## a-InGaZnO4 surface, OH coverage 6.9 nm⁻², reaction O-SiHCl2* + H2O → O-SiHCl(OH)* + HCl (co-reactant's ligand exchange; following O-H* + SiHCl3 → O-SiHCl2* + HCl; the grafted Si is bonded to one O of the surface), cell cross-section 1.16 nm² parallel to the surface
r2SCAN+rVV10 results
remark: one patch of a glass that a learned potential made; the saddle covers only part of the step
H-Cl distance at the transition state (a bond that the reaction forms): 2.01 Å
Si-O distance at the transition state (a bond that the reaction forms): 2.02 Å
O-H distance at the transition state (a bond that the reaction breaks): 1.00 Å
Si-Cl distance at the transition state (a bond that the reaction breaks): 2.72 Å
lower bound on the transition state's imaginary frequency: 100 cm-1

## reaction Al(CH3)* → Al* + CH3* on Al/Sc-terminated Al3Sc(111) precovered with 13.8 Al per nm², 1.16 nm² of surface per periodic cell
r2SCAN+rVV10//rev-vdW-DF2 results
remark: this method puts whole depositions too far uphill
reaction energy (each species adsorbed separately): 0.44 eV

## a single Rh adatom on bare GaAs(110)
transition-state theory on HSE06//r2SCAN+rVV10 with r2SCAN+rVV10's prefactor results
remark: the same calculation in r2SCAN+rVV10 missed its lab check on barriers; it lies within the top layers, so is no ordinary adatom
rate per path of hopping in the easiest direction (25 °C): 0.16 s⁻¹
rate per path of hopping in the easiest direction (100 °C): 68 s⁻¹
rate per path of hopping in the easiest direction (250 °C): 69000 s⁻¹
rate per path of hopping in the easiest direction (400 °C): 3.2e+06 s⁻¹

## 4H-silicon carbide, Ru interstitial, 4H polytype, charge +2, atom: Ru with 6 Si at 2.16 to 2.65 Å and 6 C at 2.19 to 2.22 Å, part of the defect
HSE06 ΔSCF on r2SCAN geometries results
remark: such values missed their lab check, which had only other elements
core-level Ru 3d binding-energy shift (relative to Ru on Si's site at charge 0): 1.62 eV

## gas-phase reaction SiH3OCH(CH3)2 → SiH2OCH(CH3)2 + H
r2SCAN+rVV10//PBE0-D3(BJ) results
remark: not checked against measurements
reaction enthalpy at 298 K: 365.3 kJ/mol

## protolytic elimination of HCl from RhCl(CO)2 + H2O2 to form Rh(OOH)(CO)2 in the gas phase
PW6B95-D3(BJ)//ωB97X-D3(BJ) results
remark: the same calculation in ωB97M-V missed its lab check on transition metals' reaction enthalpies
reaction enthalpy at 298 K: 16.7 kJ/mol

## an isolated pair of neutral S and Ge atoms, lowest electronic state found, relative to the separate atoms
scalar-relativistic r2SCAN results
remark: not checked against measurements
interaction energy (0.5 Å apart): 1011.3 eV
interaction energy (0.6 Å apart): 559.4 eV
interaction energy (0.7 Å apart): 316.7 eV
interaction energy (0.8 Å apart): 190.5 eV
interaction energy (0.9 Å apart): 120.3 eV
interaction energy (1 Å apart): 77.78 eV

## clean Mo(110) surface, reaction [C4H9S]* + SiH2(NEt2)2 → NEt2* + [C4H9S]SiH2(NEt2) (SiH2(NEt2)2 = bis(diethylamino)silane) at a full inhibitor layer of butanethiol (bound by BuSH → C4H9S* + ½ H2; 5.9 per nm²), less one molecule per cell,, cell footprint 1.54 nm²
rev-vdW-DF2//r2SCAN+rVV10 results
remark: not checked against measurements; from a constrained structure, not a true saddle
transition-state energy (relative to the separated reactants): 4.50 eV
activation barrier (from the adsorbed state): 5.00 eV

## gas-phase elimination of the SiH3⁻ anion from SbH2(SiH3)⁻ to leave SbH2
ωB97M-V//ωB97X-D3(BJ) results
remark: not checked against measurements; the ion is at best metastable
dissociation energy at 0 K: 0.88 eV

## dissociation of SiIN(C(CH3)(NCH(CH3)2))(CH(CH3)2)* into SiN(C(CH3)(NCH(CH3)2))(CH(CH3)2)* and I* on the Si-terminated CoSi2(111) surface
RPBE//rev-vdW-DF2 results
remark: not checked against measurements
reaction energy (each species adsorbed separately): -0.93 eV

## N–V pair (neutral atoms, isolated), for the lowest-energy unrestricted determinant found
scalar-relativistic CCSD(T) results
remark: unlike r2SCAN's
net number of unpaired spins (0.45 Å apart): 0.00

## gaseous ReBr3⁺, quartet, cation of: rhenium tribromide
ωB97X-D3(BJ) results
Re-Br distance (center to ligand): 2.291 Å
Br-Re-Br angle: 120 degrees

## the aqueous cleavage of the Si-N bond of Si(NH2)(OH)2-NH2 (a cluster model of silicon nitride) by HF with H3O⁺, 3 further explicit waters, etchant at 1 mol/L, its parts already together, associative path
LC-ωPBE-D3(BJ)/SMD//B3LYP-D4 results
remark: this method missed its lab check; the change with temperature is unreliable; ωB97M-V's Si-N barriers are far below those from measured etch rates
log10 of the Eyring rate per bond in s⁻¹ (80 °C, 1 mol/L of preassociated etchant): 5.1

## the gas-phase reaction GaH2Et → GaH2 + Et
PBE0-D3(BJ) results
Ga-C distance to the leaving ligand in the reactant: 1.962 Å
total Wiberg-Mayer bond order to the leaving ligand: 0.90
relaxed force constant of the bond that breaks: 228 N/m
Bader charge on the leaving ligand in the reactant: -0.40 e
electronic dissociation energy to unrelaxed fragments: 336 kJ/mol

## indium zinc oxide (amorphous, 5 In per 1 Zn), O atom (bonded to 1 In and 3 Zn; 3.57 Å from the defect) at an O vacancy (charge 0; the missing O was bonded to 1 In and 2 Zn; nearest metals In at 1.7 Å, Zn at 1.7 Å, Zn at 2.6 Å, In at 3.5 Å and In at 3.6 Å)
r2SCAN results
remark: not checked against measurements; a learned potential made the glass; with the core hole its sign may differ
initial-state O 1s binding-energy shift (relative to its element's mean in the defect-free film): -0.17 eV
initial-state O 1s binding-energy shift (relative to the same atom without the defect): 0.11 eV

## MeSO3H adsorbed on Si(100)-(2×1), with one H on each dimer atom, intact molecule, surface coverage 0.85 nm^-2
HSE06-D3//r2SCAN+rVV10 results
remark: not checked against measurements
adsorption energy (negative if bound): -0.50 eV